Calculated properties

When the (221) face of Mg6Sn2NH in #225 is calculated with DFT-r2SCAN, the specific surface energy is 0.7 J m-2.